Calculated properties

r2SCAN gives La-site Ge neighboring an interstitial H atom in hexagonal lanthanum(III) oxide (charge +2, C1 symmetry, local vibrational mode: the 3rd highest of 3 found about its light atoms, a bend or wag of H across its bond to O) a share of the mode's kinetic energy (on the defect's H) of 0.67, a share of the mode's kinetic energy (on a nearby O) of 0.20, a share of the mode's kinetic energy (on a nearby Ge) of 0.04, a share of the mode's kinetic energy (on an O 0.97 Å from the defect's H) of 0.02 and an angle of the motion from the c axis (for the defect's H) of 74 degrees. r2SCAN+rVV10 gives a surface Rh atom (bonded to 9 Rh, and to W of the adsorbate; 0.1 Å above the adsorbate-free surface's top heavy atom) beside reacted WOCl4 (split into Cl2OW (on Rh) and 2 × Cl (on Rh)) on bare Rh(111) (coverage 1.01 per nm²) (remark: other products may be lower) a shortest bond length Rh-Rh of 2.61 Å, a longest bond length Rh-Rh of 2.79 Å and a bond length Rh-W (to the adsorbate) of 2.33 Å.